Simulation summary

DFT-r2SCAN run on tetragonal BaPd2F11 [I4/mcm] finished: Curie temp. = 47 K, magnetic transition temperature (MFA) = 92 K, Curie–Weiss temperature = 92 K, energy span of the magnon dispersion = 148 meV
r2SCAN+rVV10 run on tetragonal RbKLi2Se2 [P4mm] finished: E_form = -1.40 eV per atom
DFT-r2SCAN run on orthorhombic La3BiO7 [Cmcm] finished: bulk modulus = 120 GPa
r2SCAN+rVV10 shifted to the HSE06 gap run on trigonal ordered HfTe0.5Se1.5 [P-3m1] finished: n_⊥c (λ = 589 nm) = 4.49, index of refraction for c-polarized light (589 nm) = 3.23
DFT-r2SCAN run on monoclinic Tl2ReF7 [C2/c] finished: fluorine 2p occupation number per atom = 5.5, mean energy of the filled fluorine 2p states measured from the valence band edge = -4.84 eV
DFT-r2SCAN run on trigonal Mg7PtGe2 [P3m1] finished: small-sphere absorption in water over the 400–700 nm range = 8.7 μm²/μm³, small-sphere absorption in water over the 700–1350 nm range = 7.2 μm²/μm³
DFT-r2SCAN run on monoclinic Zn2SiF8 [C2/m] finished: energy offset between the first and second valence bands = 0.00 eV
DFT-r2SCAN run on orthorhombic Ba8InAl2 [Immm] finished: barium 5p occupation number per atom = 6.0, normalized first moment of the occupied Ba 5p projected density of states about E_F = -14.44 eV, indium 5s occupation number per atom = 1.6, normalized first moment of the occupied In 5s projected density of states about E_F = -4.74 eV, indium 5p occupation number per atom = 3.6, normalized first moment of the occupied In 5p projected density of states about E_F = -0.73 eV
r2SCAN+rVV10 shifted to the HSE06 gap run on SrCaCdAs2 [Cmc21] finished: real part of the refractive index for E ∥ a at 589 nm = 3.68, b-axis refractive index at 589 nm = 3.74, index of refraction for c-polarized light (589 nm) = 3.46
DFT-r2SCAN run on tetragonal LiHgPO4 [I-4] finished: electron band mass = 0.65 m₀
r2SCAN+U run on monoclinic CrP2O6 [C2/c] finished: band-gap shift per unit pressure = -13.4 meV/GPa, theoretical volume deformation potential of the band gap a_V = 0.99 eV, theoretical slope of the minimum direct gap vs. ln(V/V_0) = 1.00 eV, d(log moment)/d(log volume) = 0.07, bulk modulus = 73.6 GPa
DFT-r2SCAN run on Sr3Ni4Al2 [C2/m] finished: real part ε_1 of the complex permittivity for 633 nm light = -3.9, ε″(633 nm) = 12
r2SCAN+rVV10 run on trigonal KNaTiBr6 [P312] finished: magnitude of C_Q(Na) = 0.607 MHz, Na NQR frequency ν_NQR (highest line) = 0.304 MHz, electric field gradient V_zz at Ti = -0.32 ×10²¹ V/m², (V_xx − V_yy)/V_zz at the Ti site = 0.00, magnitude of C_Q(Ti) = 1.89 MHz, Ti NQR frequency ν_NQR (highest line) = 0.406 MHz
r2SCAN+U+rVV10 run on monoclinic Na4NiI6F [Cm] finished: electron band mass = 37.00 m₀
r2SCAN + SOC run on anti-Ruddlesden-Popper Sr4Sb2O [I4/mmm] finished: valence-band Δ_SO = 0.55 eV, magnitude of the valence-band spin splitting = 0.00 meV, linear spin-splitting coefficient for holes = 0.00 eV Å, conduction-band spin splitting Δ_c = 0.00 meV, linear spin-splitting coefficient of the conduction band = 0.00 eV Å
DFT-HSE06 run on hexagonal YNiSb [P63mc] finished: theoretical E_g (with SOC) = 0.00 eV